At the r2SCAN+rVV10 level, PbThF6 in P2/c shows a mean Bader basin volume (Pb) of 21.1 Å³, a mean Bader basin volume (Th) of 16.7 Å³ and a mean Bader basin volume (F) of 14.4 Å³. At the r2SCAN+rVV10 level, I1 O4 Pb1 Tc1 in #12 shows a volume of 23 Å³/atom.